Calculated properties

crystal; system; method; result
aqueous species C2H5NO2; "singlet, protonated at amine N; ligand, in any protonation state: glycinate"; B3LYP-D4/C-PCM with no outer waters; "nitrogen–hydrogen bond length for the most positive hydrogen 1.029 angstrom; ZPE 213.5 kJ mol⁻¹"
aqueous species C4H7NO4; "singlet, closed by a hydrogen bond from an acidic OH to another of its oxygens, protonated at amine N and carboxyl O; ligand, in any protonation state: L-aspartate"; B3LYP-D4/C-PCM with no outer waters; "nitrogen–hydrogen bond length for the most positive hydrogen 1.030 angstrom; ZPE 326.2 kJ mol⁻¹"
dication [Cu(NH3)6]²⁺ in water; S = 1/2 state in an octahedral environment; B3LYP-D4/C-PCM with no outer waters; "nitrogen–hydrogen bond length for the most positive hydrogen 1.023 angstrom; ZPE 591.0 kJ mol⁻¹; Cu coordination number 6"
dication [Zn(NH3)6]²⁺ in water; singlet with an octahedral ligand arrangement; B3LYP-D4/C-PCM with no outer waters; "nitrogen–hydrogen bond length for the most positive hydrogen 1.023 angstrom; ZPE 591.3 kJ mol⁻¹; Zn–L sym. str. harmonic freq. 342 cm^-1; Zn coordination number 6"